First-principles data

r2SCAN with HSE06 band edges run on BaP₈ [P1̄, #2], substitutional carbon impurity at the phosphorus site, 2i position, fractional coordinates 0.1, 0.73, 0.96 finished: zero phonon line (electron capture at charge 0) = 0.88 eV, relaxation energy (electron capture at charge 0) = 0.22 eV, mean phonon energy (electron capture at charge 0) = 42 meV, lower bound on the Huang Rhys factor (electron capture at charge 0) = 5.2, classical barrier to nonradiative capture (electron capture at charge 0) = 0.52 eV, emission peak if radiative (electron capture at charge 0) = 0.67 eV
DFT (r2SCAN) run on barite-type BaCrO₄, neutral chromium monovacancy, chromium-rich environment finished: change of net moment = 0.0 μB
r2SCAN with HSE06 band edges run on luzonite-type InGa₃P₄, phosphorus-on-gallium antisite, in the growth regime where the defect forms most readily finished: formation energy with Fermi level at valence band top (charge +2) = 0.00 eV, formation energy with Fermi level at valence band top (charge +1) = 0.94 eV, formation energy with Fermi level at valence band top (charge 0) = 2.13 eV, formation energy with Fermi level at valence band top (charge -1) = 3.80 eV, formation energy with Fermi level at valence band top (charge -2) = 5.83 eV
r2SCAN+rVV10 with HSE06 band edges run on BiIn₂GaS₆ [P2₁/m, #11], substitutional silicon impurity at the gallium site (remark: further charges may be stable) finished: transition level above valence band (+1/-1) = 2.56 eV, transition level below conduction band (+1/-1) = 0.16 eV
DFT (r2SCAN) run on MnSe [P6₃mc, #186], (101̄0) slab, outermost layer MnSe, subsurface MnSe finished: outer atoms move out from slab middle (Mn) = -0.81 Å, outer atoms move out from slab middle (Se) = 0.15 Å
hybrid DFT (HSE06) run on Ti(CO₃)₂ [P2₁/c, #14], (011) slab, outermost layer O (out of CO), subsurface C (out of CO) and O, from the bulk band edges finished: ionization potential = 9.80 eV
r2SCAN with HSE06 band edges run on stannite Cu2ZnGeS4 [I-42m], Zn on Cu's site, in the growth that favours it most (remark: further charges may be stable) finished: formation energy with Fermi level at valence band top (charge +1) = -0.23 eV
DFT (r2SCAN) run on W₄Mo₅ [I4/mmm, #139], (100) slab, outermost layer half a layer of Mo, subsurface W₂Mo finished: tensile surface stress averaged over directions = 5.2 N/m